Task: estimate the r²SCAN+D3(BJ) result for a nanosheet of Ta2W3S10 in Cm (thickness of 2 layers).
Answer: nearest-neighbor distance averaged over all atoms 2.414 angstrom, height difference Δz between the highest and lowest atoms 9.210 angstrom and average interlayer spacing 6.081 angstrom

Q: What does HISS give for a neutral vacant hafnium site in HfCo5 in F-43m (24-atom supercell) (remark: doubtful: the run may have ended in a false, metastable or unconverged electronic or spin state)?
A: The spin polarization near the Fermi level is 43.59 %, the net spin magnetization integrated over the cell is 36.26 μ_B and the highest spin magnetic moment among all atomic sites is 2.325 μ_B.

Q: What does DFT-LDA give for Sn2Pb2GeSTe4 in Imm2 (remark: doubtful)?
A: The electron effective mass is 0.13 mₑ.

Task: estimate the HISS result for an iron dopant on a nickel site (12-fold site) in ZrNi5Si in P4/mmm (1 of 20 replaced).
Answer: average DOS within approximately ±0.4 eV of the Fermi level 0.123 states/eV per atom